Formula & Symmetry & System & Method & Remark & Result \\
\hline
cubic IrFeTi$_{2}$ & Fm$\bar{3}$m, cubic & (110) face, 6.4 Å thin film & rMS-RPBEl & doubtful: it includes the strain energy of another functional's geometry & specific surface energy 2.32 J/m² \\
Al3P2Sb & Imm2 & (100) surface, 12.1 Å film & r²SCAN+D4 & - & ionization energy 5.64 eV \\
LaSc2Ga2 & I4/mmm & - & r2SCAN meta-GGA & - & E$_{f}$ -0.59 eV atom⁻¹ \\
tetragonal Ni$_{3}$PdFe$_{5}$Mn & P4mm, tetragonal & - & HSE06 hybrid DFT & - & density of electronic states g(E) within roughly 0.4 eV on either side of the Fermi level 0.379 states/eV per atom; spin polarization ratio near the Fermi energy -41.71 %; maximum local spin moment 3.920 μB \\